Calculated properties

[DFT-PBEsol] Zr4O (R-3, rhombohedral): density of states within about 0.4 eV of the Fermi level = 0.699 states/eV per atom
[optPBE-vdW] CaScSe2 (P4/mmm, tetragonal), (110) facet, thickness t = 8.4 Å: calculated band gap = 0.00 eV
[optB88-vdW] WMo2Ge6 (Immm), (010) surface, 8.2 Å film (remark: doubtful: it includes the strain energy of another functional's geometry): surface energy = 1.30 J/m²
[DFT-r2SCAN] MgAg6Al (P4/mmm, tetragonal), point defect Mg_Al^0, periodic cell with 32 atoms: density of states within about 0.4 eV of the Fermi level = 0.273 states/eV per atom